Computed values

Calculations on Sr2H3I (P-3m1, trigonal) with PBE0 yield a calculated largest gap near EF of 3.692 eV and a calculated energy gap between occupied and unoccupied states of 3.692 eV.

Calculations on a nanosheet of BiSbSe3 (R3m, rhombohedral) (number of layers: 1) with r2SCAN+D3(BJ) (remark: doubtful) yield an E_vac − E_VBM of 5.81 eV.

With rSCAN, we obtain for Bi2SnGeO7 (Imma) (remark: doubtful: it includes the strain energy of another functional's geometry) a formation energy referenced to the Fd-3m phases of Bi2Sn2O7 and Bi2Ge2O7 of -0.538 meV/atom.

Calculations on a nanosheet of Ti2Sn2S4TeSe3 with r2SCAN+D3(BJ)-ATM yield a density of states within about 0.4 eV of the Fermi energy of 0.248 states/eV per atom and a ΔE_mix vs. isostructural 2D TiSnS2Se2 and 2D TiSnS2Te2 of 3.676 meV/atom.